Computed values

1. Ta-Ni-Ir compound Ta2Ni3Ir3 in Pmmm: DFT-r2SCAN mean net atomic charge of Ta from Bader analysis 1.61 e, mean net atomic charge of Ni from Bader analysis -0.15 e, mean net atomic charge of Ir from Bader analysis -0.93 e